First-principles data

We ran transition-state theory on ωB97M-V//r²SCAN+rVV10 on the reaction [C2H5O]* + HfI4 → I* + [C2H5O]HfI3 at a full inhibitor layer of ethanol (bound by EtOH + OH* → C2H5O* + H2O; 5.9 per nm²), less one molecule per cell, on amorphous HfO₂ with 6.7 OH/nm² (1.19 nm² surface unit cell, gas-phase pressure of 10 Pa) (remark: not checked against measurements; in the adsorbed product the ligand only bridges to the surface; one patch of a glass that a learned potential made; with estimated vibrations) and found that its Arrhenius activation energy of desorption of the gaseous product (250 °C) is 1.08 eV and its log10 of the rate constant of desorption of the gaseous product in s⁻¹ (250 °C) is 9.7. When the reaction [C4H10O3P]* + Ru(tmm)(CO)3 → [C4H10O3P]Ru(tmm)(CO)2* + CO (Ru(tmm)(CO)3 = tricarbonyl(trimethylenemethane)ruthenium) at a full inhibitor layer of butylphosphonic acid (bound by BuPO3H2 + OH* → PC4H10O3* + H2O; 3.4 per nm²) on amorphous SiO₂ with 4.1 OH/nm² (1.45 nm² surface unit cell, gas-phase pressure of 10 Pa) is calculated with transition-state theory on r²SCAN+rVV10 (remark: not checked against measurements; one patch of a glass that a learned potential made; the slab has a lower form; with estimated vibrations), the Arrhenius activation energy of desorption of the gaseous product (250 °C) is 0.32 eV, the log10 of the prefactor of desorption of the gaseous product in s⁻¹ (250 °C) is 15.1 and the log10 of the rate constant of desorption of the gaseous product in s⁻¹ (250 °C) is 12.0. When the reaction N-H* + CoCp2 → N-Co(C5H5)* + CpH (CoCp2 = bis(cyclopentadienyl)cobalt) on amorphous Si₃N₄ with 4.3×10¹⁴ cm⁻² NH₂ and 4.3×10¹⁴ cm⁻² NH (1.16 nm² surface unit cell, gas-phase pressure of 10 Pa) is calculated with transition-state theory on rev-vdW-DF2//r²SCAN+rVV10 (remark: not checked against measurements; its edge-sharing tetrahedra may be unusually reactive; its electronic state is in doubt; one patch of a glass that a learned potential made; the slab has a lower form), the Arrhenius activation energy of desorption of the gaseous product (250 °C) is 1.71 eV and the log10 of the rate constant of desorption of the gaseous product in s⁻¹ (250 °C) is 2.9. When the reaction O-H* + MoCp2H2 → O-MoH2(C5H5)* + CpH (MoCp2H2 = bis(cyclopentadienyl)dihydridomolybdenum) on amorphous Al₂O₃ with 7.2 OH/nm² (1.11 nm² surface unit cell, gas-phase pressure of 10 Pa) is calculated with transition-state theory on optB88-vdW//r²SCAN+rVV10 (remark: not checked against measurements; one patch of a glass that a learned potential made; the slab has a lower form), the Arrhenius activation energy of desorption of the gaseous product (250 °C) is 0.65 eV and the log10 of the rate constant of desorption of the gaseous product in s⁻¹ (250 °C) is 11.5. We ran transition-state theory on ωB97M-V//r²SCAN+rVV10 on the reaction [C4H10O3P]H* + MoO2Cl2 → [C4H10O3P]MoO2Cl* + HCl at a full inhibitor layer of butylphosphonic acid (bound by BuPO3H2 + OH* → PC4H10O3* + H2O; 4.5 per nm²) on hydroxylated (1̄11) surface of monoclinic ZrO₂, with 4.5 bridging OH groups per nm² (1.33 nm² surface unit cell, gas-phase pressure of 10 Pa) (remark: not checked against measurements; a chelated product may be lower; the reference layer relaxed to a lower form; the separated products may be too high; with estimated vibrations) and found that its Arrhenius activation energy of desorption of the gaseous product (400 °C) is 0.51 eV and its log10 of the rate constant of desorption of the gaseous product in s⁻¹ (400 °C) is 11.2. We ran transition-state theory on HSE06-D3(BJ)//r²SCAN+rVV10 on the reaction [C4H12NSi]H* + Hf(NMe2)4 → [C4H12NSi]Hf(NMe2)3* + HNMe2 (Hf(NMe2)4 = tetrakis(dimethylamido)hafnium) at a full inhibitor layer of bis(dimethylamino)dimethylsilane (bound by SiMe2(NMe2)2 + 2 H* → SiC4H13N* + C2H7N; 2.0 per nm²) on amorphous WO₃ with an OH density of 4.1 nm⁻², as a model of native W oxide (1.46 nm² surface unit cell, gas-phase pressure of 10 Pa) (remark: not checked against measurements; one patch of a glass that a learned potential made; other bonds change too; the reference layer relaxed to a lower form; with estimated vibrations) and found that its Arrhenius activation energy of desorption of the gaseous product (250 °C) is 0.74 eV and its log10 of the rate constant of desorption of the gaseous product in s⁻¹ (250 °C) is 10.0. When the reaction [C6H5N]H* + MoO2Cl2 → [C6H5N]MoO2Cl* + HCl at a full inhibitor layer of aniline (bound by aniline → C6H6N* + ½ H2; 2.0 per nm²) on clean (0001) facet of Co (1.47 nm² surface unit cell, gas-phase pressure of 10 Pa) is calculated with transition-state theory on r²SCAN+rVV10 (remark: not checked against measurements; the separated products may be too high; with estimated vibrations), the Arrhenius activation energy of desorption of the gaseous product (400 °C) is 0.32 eV, the log10 of the prefactor of desorption of the gaseous product in s⁻¹ (400 °C) is 15.0 and the log10 of the rate constant of desorption of the gaseous product in s⁻¹ (400 °C) is 12.6. We ran transition-state theory on r²SCAN+rVV10 on the reaction O-H* + WF6 → O-WF5* + HF on TiN(111) terminated by a full O overlayer where the next N plane would sit, with one H per three O (0.93 nm² surface unit cell, gas-phase pressure of 10 Pa) (remark: not checked against measurements) and found that its Arrhenius activation energy of desorption of the gaseous product (250 °C) is 0.20 eV, its log10 of the prefactor of desorption of the gaseous product in s⁻¹ (250 °C) is 14.2 and its log10 of the rate constant of desorption of the gaseous product in s⁻¹ (250 °C) is 12.3.